hydroxylated m-HfO2(-111) (terminal OH: 2.3 nm⁻², bridging OH: 2.3 nm⁻²) plus 0.8 nm⁻² HCl, recoil ejection of HfCl from the surface, single 14.87 eV recoil event, entire HfCl fragment knocked perpendicularly away from the surface, initially held by 6 Hf–O bonds with its Hf atom 2.41 Å lower than the highest atom, lateral cell area 1.31 nm², 0 K | r2SCAN molecular dynamics (remark: may be off, as the trajectory didn't conserve energy well) | increase in potential energy at t = 176.8 fs 10.86 eV | increase in potential energy at t = 229.3 fs 11.63 eV | increase in potential energy at t = 289.3 fs 11.48 eV | increase in potential energy at t = 361.3 fs 11.45 eV
F-dosed clean W(110), 14.2 F atoms/nm², one impact of a neutral 25 eV Ar atom, incident along the surface normal, path 1.68 Å from F at 1.6 Å above the top and 1.37 Å from F at 1.3 Å above the top, substrate at 0 K, depths relative to the highest host atom, positive downward | r2SCAN molecular dynamics (remark: one trajectory, not a mean) | increase in potential energy at t = 158.2 fs 12.78 eV | increase in potential energy at t = 498 fs 6.91 eV
F/SiO2(101) (α-cristobalite, F coverage 4.9 nm⁻²), one impact of a neutral 50 eV Ar atom, normal incidence, aimed 0.1 Å from the highest Si atom, on a line passing 0.72 Å from an F 1.3 Å above the top and 0.10 Å from an Si 0.1 Å below the top, slab at 0 K, depths below the host's highest atom, negative above it | r2SCAN molecular dynamics (remark: one trajectory, not a mean) | increase in potential energy at t = 0.8 fs -0.01 eV | increase in potential energy at t = 5 fs 0.13 eV | increase in potential energy at t = 9.2 fs 1.80 eV | increase in potential energy at t = 13.5 fs 10.18 eV | increase in potential energy at t = 16.1 fs 14.28 eV | increase in potential energy at t = 19.2 fs 9.89 eV
rearranged form of amorphous Al2O3 with OH, then modified (OH replaced by F: 3.6 per nm²), recoil ejection of AlF from the surface, kick along the outward normal to the group AlF as a whole with ligands that it shared with its neighbours, which has 4 Al-O and 1 F-Al bonds to the surface and whose Al lies 2.39 Å below the highest atom, 1.11 nm² cell at 0 K, one trajectory after a recoil of 28.56 eV | r2SCAN molecular dynamics (remark: a learned potential made the glass) | increase in potential energy at t = 42.89 fs 16.11 eV | increase in potential energy at t = 51.81 fs 16.44 eV | increase in potential energy at t = 63.55 fs 18.24 eV | increase in potential energy at t = 74.8 fs 19.17 eV | increase in potential energy at t = 87.94 fs 19.24 eV
fluorinated (001) surface of monoclinic ZrO2 with 7.5 bridging F per nm², recoil ejection of Zr from the surface, kick along the outward normal to Zr, 4 Zr-O and 2 Zr-F bonds to the surface, 1.14 Å below the highest atom, 1.07 nm² cell at 0 K, one trajectory at 13.94 eV recoil | r2SCAN molecular dynamics | increase in potential energy at t = 9.81 fs 1.93 eV | increase in potential energy at t = 21.28 fs 3.73 eV | increase in potential energy at t = 34.53 fs 5.34 eV | increase in potential energy at t = 47.63 fs 6.89 eV | increase in potential energy at t = 68.25 fs 8.97 eV | increase in potential energy at t = 98.56 fs 9.45 eV
surface-fluorinated bixbyite Y2O3(111), 3.1 bridging F nm⁻², recoil ejection of O from the surface, T = 0 K, cell area A = 1.94 nm², E_recoil = 10.79 eV, outward and ⊥ surface, O bound to 3 substrate Y atoms, height −0.55 Å relative to the topmost atom, single trajectory | r2SCAN molecular dynamics | increase in potential energy at t = 48.38 fs 8.52 eV | increase in potential energy at t = 59.63 fs 8.80 eV | increase in potential energy at t = 71.72 fs 8.93 eV
(100) surface of MgO, initially bare, where 2.8 O per nm² are each replaced by 2 Cl, recoil ejection of Mg from the surface, kick along the outward normal to Mg, 1 Mg-O and 3 Mg-Cl bonds to the surface, 0.40 Å below the highest atom, 1.41 nm² cell at 0 K, one trajectory at 11.14 eV recoil | r2SCAN molecular dynamics | increase in potential energy at t = 5.77 fs 0.40 eV | increase in potential energy at t = 11.7 fs 1.16 eV | increase in potential energy at t = 16.88 fs 2.21 eV | increase in potential energy at t = 23.71 fs 3.94 eV | increase in potential energy at t = 31.72 fs 5.80 eV | increase in potential energy at t = 39.74 fs 7.00 eV